Task: estimate the r²SCAN+rVV10 result for Si$_{4}$CSn$_{3}$ (Pm) (under 1 GPa).
Answer: volume 21.6 Å³/atom

Q: What does DFT (PBE) give for ordered Cd$_{0.5}$Zn$_{0.5}$S$_{0.5}$Se$_{0.5}$ (P3m1) ((0001) biaxial strain, ε = +2%)?
A: The strain normal to the (0001) plane is -1.381 %.

Q: What does DFT (PBE) give for titanium vanadium oxide (TiVO$_{4}$) (Pmmm)?
A: The volume is 10.4 Å³/atom.

Q: What does rev-vdW-DF2 give for molybdenum vanadium sulfide (MoVS$_{4}$) (P$\bar{6}$m2) (under 0.5 GPa)?
A: The change in volume is -1.111 %.

Q: What does DFT (PBEsol) give for ordered GaP$_{0.25}$As$_{0.5}$Sb$_{0.25}$ (R3m)?
A: The formation energy is -0.24 eV/atom.

Q: What does r2SCAN meta-GGA give for yttrium indium fluoride (YInF$_{6}$) (P4/mmm) ((110) biaxial strain, ε = -0.75%)?
A: The mean electron effective mass is 0.59 m_e.

Q: What does r²SCAN+rVV10 give for sodium boride (NaB) (P6$_{3}$/mmc)?
A: The formation energy is 0.04 eV/atom.

Task: estimate the DFT (PBE) result for ordered Na$_{0.5}$Li$_{0.5}$Ta$_{0.5}$Nb$_{0.5}$O$_{3}$ (R3).
Answer: volume 11.7 Å³/atom